Calculated properties

[r2SCAN+rVV10] CO on the bare RuO₂(110) surface, not dissociated, surface concentration 0.85E14 cm-2 (remark: this method missed its lab check; the slab's magnetism is unchecked; the slab's magnetism is probably much exaggerated): E_ad (negative values indicate attraction to the surface) = -1.72 eV